First-principles data

Compound  Space group  Functional  Result
SrHfWO6  P-31c, trigonal  DFT (r2SCAN)  modulus of the oxygen nuclear quadrupole coupling e²Qq/h 0.819 MHz; max. NQR freq. (O) 0.217 MHz
NaAcPo2  R-3m  r²SCAN+rVV10 shifted to the HSE06 gap  calculated offset of the absorption onset above the band gap 0.46 eV; photon energy at which the direct absorption coefficient reaches 10 μm⁻¹ 2.52 eV; absorption coefficient at 589 nm from direct transitions 0.00 per μm; ideal solar conversion efficiency of a 0.5 micron thick PV cell without phonon-assisted absorption 11.8 %